PBEsol run on wurtzite-stannite Ag2ZnSiS4, (001) biaxial strain, ε = +1% finished: energy relative to the unstrained structure = 1.431 meV atom⁻¹, mean in-plane stress (negative in compression) = 1.131 GPa
r2SCAN run on Sr2SeS2 (C2/m), in the Ba2SeS2 lattice finished: lowest optical-branch frequency at the BZ center (negative for an imaginary mode) = -71.25 cm⁻¹, ⟨ε_∞⟩ = 5.389, static refractive index n(0) averaged over directions = 2.321